Simulation summary

Hf4Co4SnSb3 (P-43m), double counting: fixed, bands: r2scan, kelvin: 600, wavelength: 5000 by r²SCAN+DMFT at 600 K with no U on the anions and a fixed double counting, paramagnetic, from the conductivity under 0.5 eV => plasma energy from the DMFT conductivity integrated up to 0.5 eV 2.38 eV